First-principles data

BEEF-vdW run on InAl5P3Sb3 (space group P3m1) finished: computed highest occupied to lowest unoccupied eigenvalue gap = 0.000 eV
BEEF-vdW run on Hf3TiSe8 (space group P-3m1) finished: computed highest occupied to lowest unoccupied eigenvalue gap = 0.098 eV
HSE06 run on TaNbO5 (space group C2), N substituting for O (site 2 of 6), 10% N finished: computed highest occupied to lowest unoccupied eigenvalue gap = 1.559 eV, net μ_spin per cell = 1 Bohr magnetons, largest local magnetic moment (spin contribution) = 0.557 Bohr magnetons
vdW-DF2 run on W2S2SeTe (space group P3m1), Po dopant on a Te site (site 1 of 2), 1/8 substitution finished: computed highest occupied to lowest unoccupied eigenvalue gap = 0.000 eV
vdW-DF-cx run on Ag2B2MnO6 (space group R-3), Ge dopant on a B site, 1/8 substitution finished: computed highest occupied to lowest unoccupied eigenvalue gap = 0.547 eV
GFN1-xTB (tight binding) run on C (space group R-3m), substitutional S impurity (site 2 of 2), 1/52 substitution finished: computed highest occupied to lowest unoccupied eigenvalue gap = 0.041 eV
HSE06 run on BaWO4 (space group C2/c), Cd dopant on a W site, 1/4 substitution finished: computed highest occupied to lowest unoccupied eigenvalue gap = 2.561 eV, net μ_spin per cell = 4 Bohr magnetons, largest local magnetic moment (spin contribution) = 0.760 Bohr magnetons
HSE06 run on Si2GeSn (space group Ama2), C substituting for Ge, 1 in 8 finished: computed highest occupied to lowest unoccupied eigenvalue gap = 0.000 eV
optPBE-vdW run on InGaAlAs3 (space group P3m1) finished: computed highest occupied to lowest unoccupied eigenvalue gap = 0.000 eV
rVV10 run on W3MoS3Te5 (space group P1), neutral Te vacancy (site 1 of 5), 24-atom cell finished: computed highest occupied to lowest unoccupied eigenvalue gap = 0.000 eV
r²SCAN+SOC run on Ga8P5Sb3 (space group R3), neutral vacancy on the P sublattice (site 1 of 3), periodic cell with 32 atoms finished: computed highest occupied to lowest unoccupied eigenvalue gap = 0.000 eV
WC run on Ga3Al3N2P4 (space group Pm), neutral vacancy on the Al sublattice (site 1 of 3), periodic cell with 24 atoms (remark: doubtful: the moment doesn't fit the electron count, so bands are partly filled on this k-mesh) finished: computed highest occupied to lowest unoccupied eigenvalue gap = 0.000 eV